compound & case & functional & remark & ΔBE(Co 2p3/2) vs. the substrate peak [eV] \\
\hline
pristine Co(0001) & surface Co atom (bonded to 9 Co, and to N of the adsorbate; 0.2 Å above the adsorbate-free surface's top heavy atom; one of 2 alike) beside intact adsorbed benzotriazole, surface coverage 1.19 nm⁻² & RPBE ΔSCF on r2SCAN+rVV10 geometries & its lab check passed, but had no case like this; about the mean of a spin-split line & -0.15 \\